BiOBr (space group Pnma, No. 62) | GGA-PBE | ρ: 7.26 g/cm3 | energy relative to competing phases: 84 meV atom⁻¹ | cohesive energy: 3.38 eV per atom [experiment: BiOBr (tetragonal, P4/nmm): density 8.082 g/cm³ (288 K)]
La₄N₂Se₃ (space group C2/c, No. 15) | HSE | calculated minimum direct band gap: 2.43 eV